Computed values

Compound; Space group; Case; Theory; Remark; Shortest He-Pt distance [Å]; Distance of He from the nearest ideal Pt site (a vacated one) [Å]
Pt; Fm-3m, no. 225; bound vacancy–helium pair, He adjacent to 12 Pt; DFT-r2SCAN; run without spin, though r2SCAN would give the crystal moments; 2.75; 0.00